- chalcopyrite ZnSiAs2 (I-42d): r2SCAN+rVV10 bulk modulus 80 GPa
- hexagonal Li4B3C5 (P63/mmc): phonons alone in r2SCAN, at 300 K mean free path of electrons at 300 K in r2SCAN 41.8 nm
- rhombohedral BeInAsTe (R3m): DFT-HSE06 theoretical band gap 0.60 eV
- monoclinic Ag3BiNiO6 (C2): r2SCAN+U volume 13.7 Å³ per atom